First-principles data

Si(100)-(2×1), with one H on each dimer atom, etch step (*O)(*Si)(*SiH)SiH + H(g) → (*Si)(*SiH)SiH2 + *O• (H• breaking the Si-O back bond, from the Si side; O inserted in one of its back bonds), 1.18 nm² cell by r2SCAN+rVV10 (remark: its k-points omit Γ, so the gap may be too wide) -> E_HOMO (slab, before reaction, vs. vacuum) -5.35 eV, slab conduction band minimum (CBM) including surface states, relative to vacuum, before reaction -3.49 eV